* VSiC₂ in P3m1, trigonal, Bi substituting for vanadium (Bi_{V}) (site 2 of 2), doped with 25% bismuth: GGA-PBE density of states within about 0.4 eV of the Fermi energy 0.291 states/eV per atom
* 3R-calcium disilicide in R3̄m, rhombohedral, neutral C interstitial (Cᵢ), biaxially strained by -1.2% in the (0001) plane, cell of 48 atoms: r²SCAN (remark: doubtful: the average over energy may be far from the value at the Fermi level itself, and can even change the other way) density of states within about 0.4 eV of the Fermi energy 0.151 states/eV per atom
* Pd₃Zn in P6₃/mmc, hexagonal, neutral H interstitial (Hᵢ), 24-site supercell: rev-vdW-DF2 (remark: doubtful) density of states within about 0.4 eV of the Fermi energy 0.798 states/eV per atom
* Pt₃CoGe₂Si₂ in Pm, monoclinic: GGA-PBEsol density of states within about 0.4 eV of the Fermi energy 0.297 states/eV per atom
* Ti2GeSi3 in C2, As substituting for Si (next to 5 Si and 5 Ti), 16.7% As: r²SCAN density of states within about 0.4 eV of the Fermi energy 0.301 states/eV per atom
* Na₂NBr in P6̄m2, hexagonal, C substituting for N (C_{N}), 1/8 substitution: revTPSS density of states within about 0.4 eV of the Fermi energy 0.266 states/eV per atom
* sudburyite (palladium antimonide): r²SCAN density of states within about 0.4 eV of the Fermi energy 0.430 states/eV per atom
* tantalum monoboride in Cmcm, orthorhombic, neutral B interstitial (Bᵢ), 28-site supercell: GGA-PBEsol density of states within about 0.4 eV of the Fermi energy 0.231 states/eV per atom